Simulation summary

When YZr3N4 (Pm-3m) is calculated with r2SCAN, the density is 6.90 g/cm³, the energy above competing phases is 51 meV/atom, the cohesive energy is 6.96 eV/atom and the states at Fermi level is 0.28 per eV per atom.

When NaCl-type SnTe is calculated with r2SCAN+rVV10, the density is 6.46 g/cm³, the energy above competing phases is -39 meV/atom, the cohesive energy is 3.27 eV/atom and the states at Fermi level is 0.00 per eV per atom. Measurements on it find a density of 6.5 g/cm³ (cubic, 298 K) and a cohesive energy of 568 kJ/mol (heats of formation).

We ran r2SCAN on TiNbN₂ (C2/m, no. 12) and found that its density is 6.91 g/cm³, its energy above competing phases is 84 meV/atom, its cohesive energy is 6.73 eV/atom and its states at Fermi level is 0.33 per eV per atom.

We ran r2SCAN+D4 on BiSbSe₂S (C2/m, no. 12) and found that its density is 6.13 g/cm³.

When LiBa7Ca8O16 (P1) is calculated with r2SCAN0, the density is 4.62 g/cm³ and the energy above competing phases is 131 meV/atom.

We ran r2SCAN on Ni₂PtS (I4/mmm, no. 139) and found that its density is 9.35 g/cm³, its energy above competing phases is 122 meV/atom, its cohesive energy is 4.69 eV/atom and its states at Fermi level is 0.68 per eV per atom.

We ran HSE06 on Y3GeSi4 (Amm2) and found that its density is 4.70 g/cm³ and its energy above competing phases is 16 meV/atom.

We ran r2SCAN on half-Heusler TiRhSb (F4̄3m, no. 216) and found that its density is 7.96 g/cm³, its energy above competing phases is -278 meV/atom and its cohesive energy is 5.16 eV/atom.

We ran r2SCAN+rVV10 on Rb₅K₂Ag₈V₅O₂₀ (C2, no. 5) and found that its density is 5.03 g/cm³, its energy above competing phases is 31 meV/atom and its cohesive energy is 4.61 eV/atom.

When Be₂GeTe₄ (I4̄2m, no. 121) is calculated with r2SCAN+rVV10, the density is 5.37 g/cm³, the energy above competing phases is 26 meV/atom and the cohesive energy is 3.38 eV/atom.

We ran r2SCAN on Zr₄NbAgIn₂ (I4/mcm, no. 140) and found that its density is 7.69 g/cm³, its cohesive energy is 4.81 eV/atom and its states at Fermi level is 0.701 per eV per atom.

We ran OFR2 on CuZnTi₄N₃ (Cm, no. 8) and found that its density is 5.96 g/cm³ and its states at Fermi level is 0.30 per eV per atom.

We ran r2SCAN+rVV10 on BeSiB₂As₄ (I4̄, no. 82) and found that its density is 4.63 g/cm³, its energy above competing phases is 70 meV/atom and its cohesive energy is 4.33 eV/atom.

We ran HSE06+D3 on Cu₂S (P6₃/mmc, no. 194) and found that its density is 6.20 g/cm³ and its energy above competing phases is 112 meV/atom. When it is measured, the density is 5.6 g/cm³ (hexagonal chalcocite, pycnometric).

When InAs₃O₉ (P2₁/c, no. 14) is calculated with r2SCAN, the density is 3.76 g/cm³, the energy above competing phases is 26 meV/atom and the cohesive energy is 4.18 eV/atom.

When Fe₄Pt₅ (I4/mmm, no. 139) is calculated with r2SCAN, the density is 15.58 g/cm³, the energy above competing phases is 53 meV/atom, the cohesive energy is 5.51 eV/atom and the states at Fermi level is 0.66 per eV per atom.

We ran r2SCAN on Pd₂PtB (Pnma, no. 62) and found that its density is 12.69 g/cm³, its energy above competing phases is 62 meV/atom, its cohesive energy is 5.25 eV/atom and its states at Fermi level is 0.32 per eV per atom.

We ran r2SCAN+rVV10 on Fr₂SrF₄ (Pbam, no. 55) and found that its density is 5.94 g/cm³ and its energy above competing phases is 52 meV/atom.

We ran r2SCAN on CsBC₇ (Pmmm, no. 47) and found that its density is 2.84 g/cm³, its energy above competing phases is 0 meV/atom, its cohesive energy is 6.83 eV/atom and its states at Fermi level is 0.01 per eV per atom.

When Li₂GeSe₂S (Cmc2₁, no. 36) is calculated with r2SCAN+rVV10, the density is 3.43 g/cm³, the energy above competing phases is 17 meV/atom and the cohesive energy is 3.55 eV/atom.

When Ta₇Mo₅Os₄ (P4̄3m, no. 215) is calculated with r2SCAN, the density is 16.17 g/cm³, the cohesive energy is 7.65 eV/atom and the states at Fermi level is 0.302 per eV per atom.

We ran r2SCAN on ZrTi₂N (Cmmm, no. 65) and found that its density is 5.51 g/cm³, its energy above competing phases is -13 meV/atom, its cohesive energy is 6.07 eV/atom and its states at Fermi level is 0.37 per eV per atom.

When Sc₃Co₃Al₂Te (P4/nmm, no. 129) is calculated with PBEsol, the density is 5.46 g/cm³, the energy above competing phases is 48 meV/atom and the states at Fermi level is 0.56 per eV per atom.

We ran r2SCAN+rVV10 on CsBS6 (Pmn21) and found that its density is 2.55 g/cm³, its energy above competing phases is 89 meV/atom and its cohesive energy is 3.66 eV/atom.